formula	system	method	remark	result
Sn substituting for Al at the Σ5 (310)[001] symmetric tilt grain boundary in CsCl-type RuAl	substituting for Al 2.0 Å from the boundary plane, one solute atom per 0.84 nm²	r²SCAN	not checked against measurements	segregation energy from a substitutional site in bulk RuAl (negative if bound) -0.05 eV
Si on the Ru site at the coincidence interface between RuAl(110) and Ti-terminated TiN(111)	1 solute per 1.64 nm², 13:21 surface unit cell match, twist angle 11.3°, TiN strain 1.7% and -1.2%	PBEsol	not checked against measurements; an idealized interface, with no sites tried inside the TiN	segregation energy from a substitutional site in bulk RuAl (negative if bound) (most stable site) -0.60 eV